Computed values

[HSE06 on r2SCAN geometries] amorphous InGaZnO4 of low density (4.75 g/cm³), Zn atom (bonded to 4 O at 1.96 to 2.10 Å), defect-free, quenched sample 2 (remark: such values missed their lab check; a learned potential made the glass): quadrupole coupling C_Q of ⁶⁷Zn = -18.8 MHz
[DFT (r2SCAN)] amorphous In-Zn-O with In:Zn = 1:3, Zn atom (bonded to 4 O at 1.92 to 2.04 Å), quenched sample no. 3, free of defects (remark: such values missed their lab check; a learned potential made the glass): quadrupole coupling C_Q of ⁶⁷Zn = 25.1 MHz, field-gradient asymmetry η = 0.57
[DFT (r2SCAN)] amorphous Ga-Zn oxide (Ga:Zn = 2:1), Zn atom (bonded to 4 O at 1.91 to 2.12 Å), defect-free, quenched sample 1 (remark: such values missed their lab check; a learned potential made the glass): quadrupole coupling C_Q of ⁶⁷Zn = 24.3 MHz, field-gradient asymmetry η = 0.71
[DFT (r2SCAN)] amorphous In-Ga-Zn oxide (In:Ga:Zn = 1:2:1), Zn atom (bonded to 4 O; 3.69 Å from the defect) at an O vacancy holding one H (charge -1; as H on metal; the missing O was bonded to 1 In, 1 Ga and 1 Zn; nearest metals In at 2.0 Å, Zn at 2.1 Å, Ga at 2.6 Å, Ga at 3.2 Å and Zn at 3.5 Å) (remark: such values missed their lab check; a learned potential made the glass; metals trap two of the electrons, and in HSE06 such forms are almost never as stable as charge +1; includes a lasting rearrangement of the glass): quadrupole coupling C_Q of ⁶⁷Zn = -17.3 MHz, field-gradient asymmetry η = 0.55
[HSE06 on r2SCAN geometries] amorphous In-Ga-Zn oxide (In:Ga:Zn = 1:1:4), Zn atom (bonded to 4 O; 3.84 Å from the defect) at interstitial H (charge -1; as a hydroxyl; nearest metals Zn at 2.4 Å, Zn at 2.5 Å, Ga at 2.5 Å, Ga at 2.8 Å and In at 3.2 Å) (remark: such values missed their lab check; a learned potential made the glass; it may ionize in a larger cell; metals trap two of the electrons, and in HSE06 such forms are almost never as stable as charge +1; includes a lasting rearrangement of the glass): quadrupole coupling C_Q of ⁶⁷Zn = 40.3 MHz
[LAK on r2SCAN geometries] amorphous multicomponent oxide with In, Ga and Zn cations in a mole ratio of 1:1:2, Zn atom (bonded to 4 O at 1.96 to 2.15 Å), quenched sample no. 2, free of defects (remark: such values missed their lab check; a learned potential made the glass): quadrupole coupling C_Q of ⁶⁷Zn = 19.2 MHz
[HSE06 on r2SCAN geometries] amorphous In-Zn-O with In:Zn = 1:2, Zn atom (with a share of the trapped electrons; neighbours O at 1.93, 1.98 and 2.01 Å; nearest metal In at 2.77 Å; 2.1 Å from the defect) at an O vacancy (charge 0; the missing O was bonded to 3 In and 1 Zn; nearest metals In at 1.2 Å, Zn at 2.1 Å, In at 2.3 Å, In at 3.1 Å and In at 3.2 Å) (remark: such values missed their lab check; a learned potential made the glass; the structure isn't a minimum in HSE06): quadrupole coupling C_Q of ⁶⁷Zn = 18.0 MHz, field-gradient asymmetry η = 0.19
[LAK on r2SCAN geometries] amorphous multicomponent oxide with In, Ga and Zn cations in a mole ratio of 2:1:2, Zn atom (bonded to 4 O at 1.94 to 2.05 Å), quenched sample no. 4, free of defects (remark: such values missed their lab check; a learned potential made the glass): quadrupole coupling C_Q of ⁶⁷Zn = 14.7 MHz
[LAK on r2SCAN geometries] amorphous In-Ga-Zn oxide (In:Ga:Zn = 5:1:6), Zn atom (bonded to 4 O; 3.75 Å from the defect) at an O vacancy holding one H (charge -1; as H on metal; the missing O was bonded to 1 In, 1 Ga and 1 Zn; nearest metals In at 1.7 Å, In at 2.0 Å, In at 2.3 Å, Zn at 2.3 Å and Zn at 3.7 Å) (remark: such values missed their lab check; a learned potential made the glass; the structure isn't a minimum in HSE06; metals trap two of the electrons, and in HSE06 such forms are almost never as stable as charge +1): quadrupole coupling C_Q of ⁶⁷Zn = -15.0 MHz
[HSE06 on r2SCAN geometries] amorphous multicomponent oxide with In, Ga and Zn cations in a mole ratio of 4:2:3, Zn atom (bonded to 4 O; 3.47 Å from the defect) at an O vacancy holding one H (charge -1; as H on metal; the missing O was bonded to 1 In, 1 Ga and 2 Zn; nearest metals Ga at 1.7 Å, Zn at 2.1 Å, In at 2.5 Å, Zn at 2.9 Å and Zn at 3.5 Å) (remark: such values missed their lab check; a learned potential made the glass; it may ionize in a larger cell; metals trap two of the electrons, and in HSE06 such forms are almost never as stable as charge +1; the sign means little, as η is near 1): quadrupole coupling C_Q of ⁶⁷Zn = 5.4 MHz
[DFT (r2SCAN)] amorphous In-Zn oxide (In:Zn = 1:5), Zn atom (bonded to 4 O at 1.92 to 2.15 Å), defect-free, quenched sample 1 (remark: such values missed their lab check; a learned potential made the glass): quadrupole coupling C_Q of ⁶⁷Zn = 20.3 MHz, field-gradient asymmetry η = 0.33
[LAK on r2SCAN geometries] amorphous Ga-Zn-O with Ga:Zn = 1:5, Zn atom (bonded to 4 O; 3.58 Å from the defect) at interstitial H (charge +1; as a hydroxyl; nearest metals Ga at 2.3 Å, Zn at 2.6 Å, Ga at 2.7 Å, Zn at 2.9 Å and Zn at 3.1 Å) (remark: such values missed their lab check; a learned potential made the glass): quadrupole coupling C_Q of ⁶⁷Zn = -16.1 MHz
[LAK on r2SCAN geometries] amorphous In-Ga-Zn oxide (In:Ga:Zn = 2:1:3), Zn atom (bonded to 4 O; 3.45 Å from the defect) at an O vacancy holding one H (charge -1; as H on metal; the missing O was bonded to 2 In and 1 Zn; nearest metals Zn at 1.8 Å, In at 2.1 Å, In at 2.3 Å, In at 3.3 Å and In at 3.4 Å) (remark: such values missed their lab check; a learned potential made the glass; metals trap two of the electrons, and in HSE06 such forms are almost never as stable as charge +1; includes a lasting rearrangement of the glass): quadrupole coupling C_Q of ⁶⁷Zn = -13.8 MHz
[HSE06 on r2SCAN geometries] amorphous In-Zn-O with In:Zn = 1:1, Zn atom (bonded to 4 O; 3.53 Å from the defect) at interstitial H (charge -1; as H on metal; nearest metals Zn at 1.7 Å, In at 1.9 Å, Zn at 2.5 Å, Zn at 3.2 Å and In at 3.3 Å) (remark: such values missed their lab check; a learned potential made the glass; usually not the lowest form at this charge): quadrupole coupling C_Q of ⁶⁷Zn = -23.6 MHz
[DFT (r2SCAN)] amorphous multicomponent oxide with In, Ga and Zn cations in a mole ratio of 1:3:6, Zn atom (bonded to 4 O; 2.86 Å from the defect) at interstitial H (charge -1; as H on metal; nearest metals Zn at 1.7 Å, In at 1.9 Å, Zn at 2.8 Å, Zn at 2.9 Å and Zn at 3.2 Å) (remark: such values missed their lab check; a learned potential made the glass; usually not the lowest form at this charge): quadrupole coupling C_Q of ⁶⁷Zn = 25.5 MHz, field-gradient asymmetry η = 0.07
[HSE06 on r2SCAN geometries] amorphous Ga-Zn-O with Ga:Zn = 1:1, Zn atom (bonded to 5 O at 1.94 to 2.19 Å), quenched sample no. 2, free of defects (remark: such values missed their lab check; a learned potential made the glass): quadrupole coupling C_Q of ⁶⁷Zn = 9.5 MHz